Task: estimate the r²SCAN+rVV10 result for KNaTeCl6 (P312).
Answer: hole mass (in the ab plane) 10 m_e and hole mass (along c) 3.3 m_e

Task: estimate the r²SCAN result for WPt14Cu (P4/mmm).
Answer: states at the Fermi level per eV per atom of its element (W 5d) 0.91, states at the Fermi level per eV per atom of its element (Pt 5d) 1.06 and states at the Fermi level per eV per atom of its element (Cu 3d) 0.42

Task: estimate the r²SCAN+U result for Mn2Ti3Sb(PO4)6 (R3).
Answer: volume 13 Å³ per atom

Task: estimate the r²SCAN+rVV10 result for KNaCuBr3 (P21/m).
Answer: formation energy -1.4 eV per atom

Task: estimate the r²SCAN shifted to the HSE06 gap result for Rb4SrU3O12 (Im-3m).
Answer: refractive index at long wavelengths 1.96, electronic permittivity 3.85, refractive index at 589 nm 2.02, Abbe number 23, onset of direct absorption at 1 per μm 4.13 eV and theoretical onset above band gap 0.23 eV

Task: estimate the r²SCAN result for CaRhGe3 (I4mm).
Answer: shear modulus 32.9 GPa, Young's modulus 88.4 GPa, Poisson ratio 0.34, density 6.21 g/cm³, hydrostatic bulk modulus 92.8 GPa and universal anisotropy index 0.03

Task: estimate the r²SCAN+rVV10 result for Y8PtSb3Te4 (R-3m).
Answer: states at Fermi level with spin-orbit coupling 0.48 per eV per atom

Q: What does r²SCAN give for Heusler Pd2MnAl (remark: metallic, and in good metals electrons carry most of the heat)?
A: The bulk over shear modulus is 3.86, the longitudinal sound speed is 4.97 km/s, the transverse sound speed is 2.18 km/s, the mean sound speed is 2.46 km/s, the Debye temperature is 301 K and the minimum lattice thermal conductivity is 0.87 W/(m K).

Q: What does r²SCAN+rVV10 shifted to the HSE06 gap give for C10H10Br2N2O3 (P-1)?
A: The onset of direct absorption at 1 per μm is 4.29 eV, the theoretical onset above band gap is 0.16 eV, the onset of direct absorption at 10 per μm is 4.29 eV, the direct absorption at 589 nm is 0.00 per μm and the efficiency of an ideal solar cell 0.5 μm thick by direct absorption is 0.0 %.

Q: What does r²SCAN give for Sc3Zn8 (Immm)?
A: The formation energy is -0.4 eV per atom.

Q: What does r²SCAN give for Mg3Rh4Ge (I4/mmm)?
A: The formation energy is -0.6 eV per atom.

Q: What does r²SCAN give for Ti3Co4In (R-3m)?
A: The colour CIELAB (L*) is 79, the colour CIELAB (a*) is 1, the colour CIELAB (b*) is -1 and the colour CIELAB (C*) is 2.

Q: What does HSE give for FrCaP (P4/nmm)?
A: The theoretical least direct gap is 2.37 eV, the theoretical band gap with spin-orbit coupling is 2.06 eV and the theoretical least direct gap with spin-orbit coupling is 2.33 eV.

Task: estimate the r²SCAN result for ScRu2SiC (Cmcm).
Answer: absorption of a small sphere in water (400 to 700 nm) 14 μm²/μm³ and absorption of a small sphere in water (700 to 1350 nm) 5.9 μm²/μm³

Task: estimate the r²SCAN result for Ni5PdP2 (Immm).
Answer: shear modulus 63.5 GPa, Young's modulus 172 GPa, Poisson ratio 0.35, density 8.23 g/cm³, hydrostatic bulk modulus 191 GPa and universal anisotropy index 1.1

Q: What does r²SCAN+U give for V2MoO6 (P42/mnm)?
A: The quadrupole coupling size (Mo) is 1.91 MHz and the highest NQR line (Mo) is 0.562 MHz.

Q: What does r²SCAN give for Ba2Si3 (Cmcm)?
A: The theoretical band gap is 0.0 eV.

Task: estimate the r²SCAN result for Ag3Zn2Al (P4/mmm).
Answer: reflectance (450 nm) 67 %, reflectance (550 nm) 64 %, reflectance (633 nm) 62 % and reflectance (650 nm) 62 %

Q: What does r²SCAN+rVV10 give for PdPt2Bi4 (C2/m) (remark: metallic, and in good metals electrons carry most of the heat)?
A: The bulk over shear modulus is 3.00, the longitudinal sound speed is 3.00 km/s, the transverse sound speed is 1.44 km/s, the mean sound speed is 1.62 km/s, the Debye temperature is 166 K and the minimum lattice thermal conductivity is 0.39 W/(m K).

Task: estimate the r²SCAN+rVV10 result for Na2AgPdBr6 (P1).
Answer: formation energy -0.9 eV per atom

Q: What does r²SCAN give for NaGdHgPb (F-43m)?
A: The sizes of spin moments (with spin-orbit coupling, Gd) is 7.13 μB.

Q: What does r²SCAN+rVV10 shifted to the HSE06 gap give for YAgPuS4 (Imma)?
A: The refractive index at long wavelengths is 2.60, the electronic permittivity is 6.76, the refractive index at 589 nm is 3.27, the birefringence at long wavelengths is 0.178, the birefringence at 589 nm is 0.945 and the onset of direct absorption at 1 per μm is 1.66 eV.

Q: What does r²SCAN give for MgSiAsP (I212121)?
A: The field gradient Vzz (As) is -16.6 ×10²¹ V/m², the field gradient's asymmetry (As) is 0.90, the quadrupole coupling size (As) is 125 MHz, the highest NQR line (As) is 70.4 MHz, the field gradient Vzz (P) is -7.03 ×10²¹ V/m² and the field gradient's asymmetry (P) is 0.86.

Task: estimate the r²SCAN result for CsBaHg4 (P6/mmm).
Answer: volume 37 Å³ per atom